First-principles data

glassy InGaZnO4, Ga atom (bonded to 5 O; 3.38 Å from the defect) at an O vacancy holding two H (charge 0; as two H on metals; the missing O was bonded to 2 In and 1 Zn; nearest metals In at 2.0 Å, In at 2.4 Å, Zn at 3.2 Å, Ga at 3.3 Å and Ga at 3.6 Å); r2SCAN meta-GGA (remark: such values missed their lab check; a learned potential made the glass; the sign means little, as η is near 1); C_Q(⁷¹Ga) -17.7 MHz; ηQ 0.91